Simulation summary

* scheelite-type lithium gadolinium fluoride: hybrid DFT (HSE06) Gd spin moment 6.88 Bohr magnetons
* C14 Laves phase Fe2Nb (P6_3/mmc): LAK lattice parameter a 4.994 Å, unit-cell edge length c 8.187 Å [experiment: a = 4.834, c = 7.88 Å (hexagonal)]